DFT results

| compound | symmetry | system | functional | remark | formation energy [eV] |
|---|---|---|---|---|---|
| triclinic In5AlPSb5 | P1, No. 1 | neutral vacancy on the Sb sublattice (site 2 of 5), 36-atom cell, from the pure elements | r²SCAN | doubtful: it includes the strain energy of another functional's geometry | 2.93 |
| rhombohedral LaAgSeTe | R-3m, No. 166 | neutral vacancy on the Ag sublattice, 32-atom cell, from the pure elements | DFT-LDA | doubtful: it includes the strain energy of another functional's geometry | 0.54 |
| trigonal MgZrPd | P31m, No. 157 | neutral vacancy on the Mg sublattice, 27-atom cell, from the pure elements | PET-OMAD-S (machine-learned potential) | - | 0.25 |
| Sr2Cu4SnGe3 | P-4m2 | neutral Cu vacancy (site 2 of 3), 30-atom cell, from the pure elements | PET-OMat-S (machine-learned potential) | - | 0.86 |
| tetragonal CuIn2AsTe2 | I-4m2, No. 119 | neutral Te-on-As antisite, 30-atom cell, from the pure elements | PET-OMAD-S (machine-learned potential) | - | 0.21 |
| monoclinic WMo8Pt3 | P2/m, No. 10 | neutral Pt-on-Mo antisite (site 4 of 5), 24-atom cell, from the pure elements | HSE | doubtful: it includes the strain energy of another functional's geometry | -0.88 |
| Eu3GaO6 | Cmc21 | neutral Xe interstitial, 40-atom cell, from the pure elements | HSE | doubtful: it includes the strain energy of another functional's geometry | 9.62 |
| tetragonal Li2HgBr4 | P-42m, No. 111 | neutral vacancy on the Br sublattice, 28-atom cell, from the pure elements | SevenNet-0+D3(BJ) (machine-learned potential) | - | 1.97 |
| Zr2TiPdTe8 | - | neutral Ti-on-Zr antisite (site 2 of 2) in a sheet, 36-atom cell, from the pure elements | HSE | doubtful: it includes the strain energy of another functional's geometry | 0.80 |
| tetragonal SrZn4Si3 | P4/mmm, No. 123 | neutral Zn interstitial, 32-atom cell, from the pure elements | BEEF-vdW | doubtful: it includes the strain energy of another functional's geometry | 1.66 |
| monoclinic Sc8FeCu2 | C2/m, No. 12 | neutral Sc interstitial, 33-atom cell, from the pure elements | GGA-PBEsol | - | 2.11 |
| trigonal Ta3TiC2Sn2 | P3m1, No. 156 | neutral Ta interstitial, 32-atom cell, from the pure elements | r2SCAN+SOC | - | 6.84 |